SiO2 (amorphous, dried, strained exposed Si, 1.4 free OH/nm²), reaction MoOCl4 → MoOCl4* (with its Mo=O added across a bond of the surface's Si, which opens), in-plane cell area 1.45 nm² by rev-vdW-DF2//r2SCAN+rVV10 (remark: not checked against measurements; one patch of a glass that a learned potential made; the slab has a lower form) -> reaction energy from the separated reactants to the adsorbed products -1.38 eV
Hf2Si [I4/mcm] by TASK (remark: not checked against measurements) -> Fermi surface area (both spin channels included) 14.6 Å⁻², vF (Fermi-surface average) 6.00 ×10⁵ m/s, density of states at the Fermi level 0.338 states/(eV atom)
a-In–Ga–Zn–O with cation ratio In:Ga:Zn = 10:1:1, In atom (bonded to 4 O and 1 H; to 5 O without the defect; 1.95 Å from the defect) at interstitial H (charge -1; as H on metal; nearest metals In at 1.9 Å, In at 1.9 Å, In at 2.4 Å, Zn at 2.7 Å and In at 3.0 Å) by LAK on r2SCAN geometries (remark: such values missed their lab check, which had only other elements; a learned potential made the glass; usually not the lowest form at this charge) -> ¹¹⁵In quadrupolar coupling constant C_Q 298 MHz
amorphous HfO2 with 6.7 OH/nm², reaction [I]* + Hf(NMe2)4 → NMe2* + [I]Hf(NMe2)3 (Hf(NMe2)4 = tetrakis(dimethylamido)hafnium) at a full inhibitor layer of iodoethane (bound by EtI → C2H5* + I*; 1.7 per nm²), in-plane cell area 1.19 nm² by r2SCAN+rVV10 (remark: not checked against measurements; crowded by its periodic images; from a constrained structure, not a true saddle; one patch of a glass that a learned potential made; the constraint may raise the top) -> ETS − EIS, with the adsorbed state as initial state (IS) 0.47 eV
a-In–Ga–Zn–O with cation ratio In:Ga:Zn = 1:1:2, O atom (bonded to 1 In and 3 Zn; 3.71 Å from the defect) at an O vacancy holding one H (charge -1; as H on metal; the missing O was bonded to 1 In, 1 Ga and 2 Zn; nearest metals Zn at 2.0 Å, Ga at 2.0 Å, In at 2.1 Å, Zn at 2.3 Å and Zn at 3.4 Å) by HSE06 on r2SCAN geometries (remark: such values missed their lab check; a learned potential made the glass; it may ionize in a larger cell; metals trap two of the electrons, and in HSE06 such forms are almost never as stable as charge +1; the sign means little, as η is near 1) -> nuclear quadrupole coupling constant C_Q of ¹⁷O -2.34 MHz
surface reaction (CH3)3CNH2(a) → (CH3)3CNH(a) + H(a) on the Si termination of hexagonal MoSi2(10-11) by harmonic transition-state theory on rev-vdW-DF2 (remark: this method missed its lab check on barriers) -> log10 kf(200 °C) in s⁻¹ 6.4, log10 kf(300 °C) in s⁻¹ 7.5, log10 kf(400 °C) in s⁻¹ 8.3, 300 °C reverse rate constant per site at unit coverages, log10(k/s⁻¹) 1.9, log10 of the reactive uptake coefficient per gas-surface collision at T = 300 °C -0.3
HfSiO4 in non-crystalline form, reaction Hf-O + H2 → Hf-H + H-O of one molecule with one Hf-O bond, at one 2.07 Å bond picked as typical, with the attacked Hf bonded to 6 O, and the leaving O to 1 Si and 2 Hf at angles of 100° and 141° to the bond, with the molecule beside it, before it reacts by r2SCAN+rVV10 (remark: a learned potential made the glass) -> Hf(attacked)–O(leaving) distance 2.07 Å, separation between the Hf under attack and the incoming molecule's attacking H 3.08 Å, H(attacking)–H(transferred) distance 0.74 Å, O(leaving)–H(transferred) distance 3.24 Å
amorphous InGaZnO4 (cooled at 270 K/ps), O atom (neighbours Ga at 1.89 Å (which has 4 O), In at 2.15 Å (6 O), In at 2.30 Å (5 O), In at 2.37 Å (4 O); 2.45 Å from the defect) at interstitial H (charge -1; as H on metal; nearest metals In at 1.9 Å, In at 1.9 Å, Zn at 2.9 Å, Ga at 3.1 Å and Zn at 3.7 Å) by HSE06 on r2SCAN geometries (remark: such values missed their lab check; a learned potential made the glass; usually not the lowest form at this charge) -> nuclear quadrupole coupling constant C_Q of ¹⁷O -1.72 MHz, quadrupole asymmetry parameter η 0.75
wurtzite GaN, W on the Ga site, spin state with total moment 0 μB for defect charge +3 and 1 μB for defect charge +2 by HSE -> (3+/2+) CTL above the VBM 1.47 eV, (3+/2+) CTL below the CBM 1.75 eV
AlH2Cl adsorbed on the Al/Sc termination of Al3Sc(111) by detailed balance with unit sticking on optB88-vdW//rev-vdW-DF2 (remark: the same calculation in rev-vdW-DF2 missed its lab check on binding energies; some starts fell apart, so it may be short-lived) -> log10(k_des/s⁻¹) at 200 °C -0.7, log10(k_des/s⁻¹) at 300 °C 2.3, log10(k_des/s⁻¹) at 400 °C 4.4
otherwise H-terminated Si(001)-(2×1), reaction SiH3Cl(g) → SiH3* + Cl* (dissociative adsorption) at neighbouring atoms of two dimers in one row (bare Si and bare Si), in-plane supercell area 2.36 nm² by r2SCAN+rVV10 (remark: not checked against measurements) -> pre-reaction adsorption energy, negative when bound -0.31 eV, energy of reaction, from isolated reactants to product -2.54 eV
2H-WS2 [P63/mmc], As on W's site by DD-RSH-CAM (remark: a charge may not be stable; a further charge may be stable; this method missed its lab check) -> lowest charge state that is stable -1 e
amorphous Al2O3 with 7.2 OH per nm², reaction O-[C2H6ClSi]* + MoO2Cl2 → O-MoO2Cl* + [C2H6ClSi]Cl at a full inhibitor layer of dichlorodimethylsilane (bound by SiMe2Cl2 + H* → SiC2H6Cl* + HCl; 3.6 per nm²), 1.11 nm² cell, gas at 10 Pa by transition-state theory on ωB97M-V//r2SCAN+rVV10 (remark: not checked against measurements; one patch of a glass that a learned potential made; the slab has a lower form; with estimated vibrations) -> log10 of the net rate per site in s⁻¹ at 250 °C, ignoring competing reactions -15.9, log10 of the net rate per site in s⁻¹ at 400 °C, ignoring competing reactions -12.4, log10 of the net rate per site in s⁻¹ at 550 °C, ignoring competing reactions -10.2
bare anatase TiO2(101) slab, ordered monolayer of the carboxylic acid C9H18O2 (R-COOH → RCOO* + H*, R = octyl, H* on a surface anion), coverage 2.58 molecules nm⁻², 1 per surface cell by r2SCAN+rVV10 on rev-vdW-DF2 geometries (remark: not checked against measurements) -> monolayer formation energy per molecule from the uncoated substrate and the vapor (negative values favorable) -2.03 eV
tBuNH2 adsorbed on bare NiSi(010), in the setting Pnma, whose b is the shortest axis, molecular adsorbate, areal density 0.89 nm⁻² by r2SCAN+rVV10 (remark: the thin slab distorts; the surface is metastable, as it has a lower form) -> shortest bond from adsorbate N to surface Si 1.93 Å, maximum adsorption-induced C–N bond length change 0.045 Å, maximum adsorption-induced N–H bond length change 0.013 Å, maximum adsorption-induced C–H bond length change 0.011 Å
gaseous Hf(NMe2)3(OiPr)⁺, doublet, cation of: tris(dimethylamido)(isopropoxo)hafnium by ωB97X-D3(BJ) -> shortest Hf–N bond length (central atom to ligand) 2.000 Å, longest Hf–N distance from the central atom to a ligand 2.244 Å, Hf-O internuclear distance 1.904 Å, smallest N–Hf–N valence angle 100 °, widest N–Hf–N angle 115 °, smallest ∠(N–Hf–O) 105 °
reaction Al(C2H5)2(EtCp)* → Al(C2H5)2* + (EtCp)* on Al/Ni-terminated NiAl(110) by harmonic transition-state theory on optB88-vdW//rev-vdW-DF2 (remark: the same calculation in rev-vdW-DF2 missed its lab check on barriers; a bond is so stretched that an adsorbate may be little more than its pieces; only an estimate, as no saddle converged) -> log10 kf(200 °C) in s⁻¹ 9.7, log10 kf(300 °C) in s⁻¹ 10.3, log10 kf(400 °C) in s⁻¹ 10.7
H-covered TiN(100) at a coverage of 2.8 H atoms/nm², starting from the clean surface, removal of one surface atom as TiH(g), 0.71 nm² slab cell by RPBE//r2SCAN+rVV10 (remark: not checked against measurements; an upper bound) -> removal energy at the easiest site found, with any ligands taken from the surface 7.17 eV
the gas-phase dissociative ionization e⁻ + Ga(SiH3) → Ga⁺ + SiH3 + 2 e⁻ by CCSD(T)//ωB97X-D3(BJ) (remark: not checked against measurements) -> thermochemical threshold at 0 K 8.22 eV
P42/nmc tetragonal ZrO2, Gd on 6.25% of cation sites, compensating O vacancies on 1.56% of O sites, Zr30Gd2O63 SQS supercell, one configuration, matched to the polar phase's (111) plane at -3% biaxial strain, own lowest-energy orientation by r2SCAN+rVV10 (remark: not checked against measurements; the tetragonal cell is distorted, and is tetragonal only on average; 4f levels left out) -> calculated bandgap (counting any defect levels) 4.48 eV
aqueous species Ru(C4H5O4)(OH)(H2O)4⁺, octahedral, doublet, ligand bound by 1 carboxyl O, protonated at carboxyl O; ligand, in any protonation state: succinate by ωB97M-V/SMD//B3LYP-D4 with no outer waters -> E_HOMO -9.133 eV, LUMO level (possibly a diffuse orbital) -0.507 eV, ΔG_solv (implicit solvent) -328.3 kJ mol⁻¹, dipole moment (origin at the center of mass) 8.33 D
hydrogen interstitial in a-Ga2O3, number of atoms: 180, sample index: 8, Fermi level: CBM, reference: ½H2 by DD-PBE0 (remark: a learned potential made the glass; the activation energy is too high, to judge by measurements) -> formation energy of the most stable site plus percolation barrier for migration, charge +1 1.86 eV
the aqueous equilibrium [Si(C3H3O4)(OH)3] ⇌ [Si(C3H2O4)(OH)3]⁻ + H⁺, ligand, in any protonation state: malonate by ωB97M-V/SMD//B3LYP-D4 with no outer waters and a literature proton hydration energy (remark: this method missed its lab check; the method's mean absolute error on like measurements is 4.1 log units) -> pK_a at 25 °C 1.7, standard reaction Gibbs energy at 25 °C 9.9 kJ mol⁻¹
Mg+Ti co-substituted rocksalt GaN (cation-site fractions: 8.33% Mg, 8.33% Ti), zero external stress, random alloy modelled by one Ga40Mg4Ti4N48 SQS by LDA (remark: the same calculation in r2SCAN+rVV10 missed its lab check) -> E − Ewz 619.8 meV per formula unit
gas-phase DEA channel NiCl2(C2H4) + e⁻ → NiCl2⁻ + C2H4 by ωB97M-V//ωB97X-D3(BJ) (remark: not checked against measurements) -> thermochemical threshold at 0 K -2.37 eV
pair of neutral In and Os atoms in vacuum, lowest electronic state found, classical scattering, repulsive part of the potential, vs. center-of-mass energy by scalar-relativistic Hartree-Fock (remark: not checked against measurements) -> transport cross-section σtr at E = 100 eV 5.66 Å², transport cross-section σtr at E = 300 eV 3.62 Å², transport cross-section σtr at E = 1000 eV 2.08 Å², transport cross-section σtr at E = 3000 eV 1.18 Å²
a-In–Ga–Zn–O with cation ratio In:Ga:Zn = 1:2:1, O atom (neighbours Ga at 1.85 Å (which has 5 O), Ga at 1.86 Å (4 O), Zn at 1.90 Å (4 O)), sample 4, generated by quenching, no defect introduced, smeared by 1 eV, energy axis anchored to the peak position measured for ZnO by r2SCAN with a full core hole (remark: not checked against measurements; a learned potential made the glass) -> O K-edge XANES peak height (absolute cross section, peak 1 of 2) 1.14 Mb, cross section at the 2nd of 2 maxima in the O K-edge NEXAFS 0.71 Mb
bixbyite In2O3, Rh on the In site, charge 0, on the In site with 6 O at 2.18 Å, atom: In with 6 O at 2.14 to 2.22 Å, 3.3 Å from the defect by HSE06 ΔSCF on r2SCAN geometries (remark: such values missed their lab check, which had only other elements) -> ΔEB(In 3d) relative to the same site in the perfect lattice -0.09 eV, In 3d binding energy minus its site-averaged value in the defect-free lattice -0.07 eV
clean W(110), reaction Hf(NEtMe)4 → Hf(NEtMe)3* + NEtMe* (Hf(NEtMe)4 = tetrakis(ethylmethylamido)hafnium) at a full inhibitor layer of acetic acid (bound by AcOH → C2H3O2* + ½ H2; 7.4 per nm²), less one molecule per cell,, 1.48 nm² supercell, gas pressure 10 Pa by transition-state theory on r2SCAN+rVV10 (remark: not checked against measurements; from a constrained structure, not a true saddle; the inhibitors move aside, over an unknown barrier; with estimated vibrations) -> lg(A/s⁻¹) for the forward reaction of the adsorbed reactant, T = 250 °C 9.6, log k (base 10, k in s⁻¹) for the surface reaction from the adsorbed state at 250 °C -35.7
reaction Ru(C2H5)Cp(CO)2* → Ru(C2H4)Cp(CO)2* + H* on Ru(0001) by optB88-vdW//rev-vdW-DF2 (remark: this method puts whole depositions too far uphill) -> ΔE_rxn (species adsorbed separately) -1.40 eV
fcc Cu, substitutional Nb by r²SCAN (remark: the same calculation in PBEsol missed its lab check) -> principal value of the isotropic elastic dipole tensor, P (positive = expansive) 8.3 eV
bare Pt(111) following bromine adsorption, 3.7 × 10¹⁴ cm⁻² Br added, removal of one surface atom as Pt(g), 0.80 nm² slab cell by RPBE//r2SCAN+rVV10 (remark: not checked against measurements; an upper bound) -> removal energy at the easiest site found, with any ligands taken from the surface 4.86 eV